initially clean amorphous HfO₂ in which O is replaced by 2 F, 10.0 per square nanometre, recoil ejection of HfF from the surface, Hf at z_top − 3.97 Å (z_top = highest atom), HfF kicked as one unit along the outward normal with its shared ligands, bonded to the surface via 5 Hf-O, 2 Hf-F and 1 F-Hf, A = 1.19 nm², T = 0 K, 21.07 eV recoil, single trajectory; r2SCAN molecular dynamics (remark: may be off, as the trajectory didn't conserve energy well; a learned potential made the glass); gain in potential energy (at 13.11 fs) 2.39 eV; gain in potential energy (at 23.89 fs) 4.41 eV; gain in potential energy (at 38.15 fs) 6.34 eV; gain in potential energy (at 53.73 fs) 7.50 eV; gain in potential energy (at 71.16 fs) 8.82 eV; gain in potential energy (at 87.93 fs) 9.57 eV